Computed values

Q: What does HSE06 give for Mo$_2$Se$_6$W (Cmcm, orthorhombic)?
A: The computed smallest direct band-gap energy E$_g$,dir is 1.58 eV and the computed band gap including spin-orbit coupling is 1.55 eV.

Q: What does r²SCAN give for orthorhombic chromium(III) molybdate?
A: The largest atomic magnetic moment is 2.30 Bohr magnetons, the μ$_{0M}$ is 0.00 T and the energy advantage of parallel spin alignment over the best alternative arrangement is -17 meV per magnetic atom.

Q: What does revTPSS give for GaNi$_2$Si$_3$ (Pn$\bar{3}$m, cubic)?
A: The total magnetic moment per atom is 0.00 μ_B/atom.

Q: What does r²SCAN give for Ir$_2$ZnZr (P4/mmm, tetragonal)?
A: The total magnetic moment per atom is 0.00 μ_B/atom.

Q: What does r²SCAN+rVV10 give for Al$_3$As$_4$K$_6$Na$_3$Sb$_2$ (Ibam, orthorhombic)?
A: The G-modulus is 15 GPa and the Young's modulus E is 37 GPa.

Q: What does r²SCAN+rVV10 give for BaNb$_2$Sc$_4$Te$_4$ (P4/mmm, tetragonal)?
A: The total magnetic moment per atom is 0.00 μ_B/atom.

Task: estimate the HSE06 result for Ca$_5$LiO$_9$V$_3$ (Cm, monoclinic).
Answer: formation energy -2.73 eV atom⁻¹

Task: estimate the r²SCAN result for PtRhTa (Pnma, orthorhombic).
Answer: formation energy -0.65 eV atom⁻¹

Q: What does r²SCAN give for the PrPtSn(20$\bar{2}$1) surface (P$\bar{6}$2m, hexagonal)?
A: The E$_{surf}$ is 1.10 J m-2.

Q: What does r²SCAN give for the Al$_3$Au$_2$Bi(0001) surface (P$\bar{3}$m1, trigonal)?
A: The E$_{surf}$ is 0.18 J m-2.

Q: What does r²SCANh give for B$_{14}$Cu$_{14}$PoS$_{14}$Se$_{13}$ (P1, triclinic)?
A: The total magnetic moment per atom is 0.00 μ_B/atom.

Q: What does r²SCAN+U give for Mn$_6$O$_{30}$Si$_{11}$V (P1, triclinic)?
A: The density ρ is 4.12 g/cm³ and the energy relative to the most stable decomposition products is 96 meV atom⁻¹.